Calculated properties

- Hg2ZnS3 (space group Cc, No. 9): DFT (r2SCAN) mean distance between the zinc site and the 4 closest atoms 2.342 Å
- ordered Zn0.5Cd0.5Sn2O3 (space group Pm, No. 6): DFT (r2SCAN) mean distance between the zinc site and the 4 closest atoms 2.007 Å
- ordered Ag2ZnSi0.5Ge0.5Se2Te2 (space group C2, No. 5): hybrid DFT (HSE06) mean distance between the zinc site and the 4 closest atoms 2.568 Å
- MgZn3SeSTe2 (space group Cm): hybrid DFT (HSE06) mean distance between the zinc site and the 4 closest atoms 2.562 Å
- ZnPbHg6Se8 (space group Pm): DFT (r2SCAN) mean distance between the zinc site and the 4 closest atoms 2.488 Å
- CaZn2Si2 (space group I4/mmm): DFT (r2SCAN) (remark: doubtful) mean distance between the zinc site and the 4 closest atoms 2.505 Å
- ZnAg2SiSSe3 (space group Cm, No. 8): DFT-PBEsol mean distance between the zinc site and the 4 closest atoms 2.447 Å
- ordered Zn0.5Hg0.5Se0.75S0.25 (space group Pm, No. 6): hybrid DFT (HSE06) mean distance between the zinc site and the 4 closest atoms 2.465 Å
- SnZnCu2S2Se2 (space group C2, No. 5): DFT (r2SCAN) mean distance between the zinc site and the 4 closest atoms 2.411 Å
- ZnAg2SiSeTe3 (space group Cm, No. 8): DFT-PBEsol mean distance between the zinc site and the 4 closest atoms 2.632 Å